DFT results

Calculations on the (210) face of Zn2Ge3O8 (P4332) (terminated by O (out of 4 O) over O, half a layer of Zn, Ge2O3, 3 O (out of 4 O) and 2 Zn) with DFT-r2SCAN yield an E − E_VBM of occupied surface states of 1.52 eV, an empty surface state depth below E_C of 0.12 eV and a half the trace of the surface stress tensor (tensile positive) of 0.5 N/m.